First-principles data

low-cristobalite SiO2 (101) facet terminated by single silanols at 4.9/nm², C atom (in C10H10O3Sc; bonded to H, 2 C and Sc; C-C 1.47 to 1.52 Å, C-Sc 2.31 Å) of the adsorbed product of the step O-Sc(C5H5)2* + O3 → O-Sc(C5H5)(C5H5O3)* (earlier: ScCp3 binds at O-H and loses Cp as CpH), coverage 0.61 per nm² by PBEsol ΔSCF on r2SCAN+rVV10 geometries (remark: not checked against measurements; the product may have lower forms) → core-level C 1s binding-energy shift (relative to C bonded to H, 2 C and Sc in gaseous ScCp3) -0.61 eV
wurtzite AlN (space group P63mc), Ga on Al's site next to a vacancy of Al, charge -1, spin 1, about C1 symmetry, nucleus: N with 2 Al at 1.86 Å and 1 Ga at 1.92 Å, 3.53 Å from the atom with the most spin by PBEsol on HSE06 geometries → isotropic ¹⁴N hyperfine coupling a 11.2 MHz, axial ¹⁴N hyperfine coupling b (A∥ = a + 2b) 14.4 MHz, quadrupole coupling eQVzz/h of ¹⁴N 3.53 MHz, net spin on the atom (in its Voronoi cell) 0.638 electrons